Ti₄C₃N (112̄0) (R3̄m) (4.5 Å film) was studied in DFT-PBEsol, where its DOS within ~0.2 eV of E_F equals 0.501 states/eV per atom.

Within DFT-PBE, AuCu3-type LuGa₃ (111) (7.3 Å film) is found to have a DOS within ~0.2 eV of E_F of 0.526 states/eV per atom.